DFT results

Q: What does harmonic transition-state theory on r2SCAN+rVV10//rev-vdW-DF2 give for CH3CH(CH3)OH* dissociation to CH3C(CH3)OH* and H* on the Rh(111) surface at a Cp precoverage of 1.9 nm⁻² (1.57 nm² surface supercell) (remark: the same calculation in rev-vdW-DF2 missed its lab check on clean surfaces' barriers; any barrier to entering the layer is left out; the slab's lower magnetic state isn't used; may be too fast, as any rise to the separated fragments isn't counted)?
A: The log10 of the probability of reaction per impinging gas molecule at 300 °C, provided the layer does not block it is -1.9.

Q: What does harmonic transition-state theory on optB88-vdW//rev-vdW-DF2 give for the reaction Ir(MeCp)(cod)* → Ir(cyclo[C(CH2)CHCHCHCH])(cod)* + H* on Ir(211) precovered with 7.7 CO per nm² (1.82 nm² cell, cod: 1,5-cyclooctadiene) (remark: the same calculation in rev-vdW-DF2 missed its lab check on clean surfaces' barriers; any barrier to entering the layer is left out; may be too fast, as any rise to the separated fragments isn't counted)?
A: The log10 of the probability of reaction per impinging gas molecule at 300 °C, provided the layer does not block it is 0.0.

Q: What does harmonic transition-state theory on r2SCAN+rVV10//rev-vdW-DF2 give for CH3CH2I* dissociation to CH3CHI* and H* on the PhEt-covered Ru(0001) surface (1.3 PhEt/nm²) (1.59 nm² cell, PhEt: ethylbenzene) (remark: the same calculation in rev-vdW-DF2 missed its lab check on clean surfaces' barriers; any barrier to entering the layer is left out; further bonds break past the saddle)?
A: The log10 of the probability of reaction per impinging gas molecule at 300 °C, provided the layer does not block it is -1.8.

Task: estimate the harmonic transition-state theory on RPBE//rev-vdW-DF2 result for the reaction HCOOH* → HCO* + OH* on Mo(321) precovered with 1.8 acac per nm² (1.67 nm² cell, acac: acetylacetonate) (remark: the layer has a lower arrangement that the search missed; any barrier to entering the layer is left out).
Answer: log10 of the probability of reaction per impinging gas molecule at 300 °C, provided the layer does not block it -1.2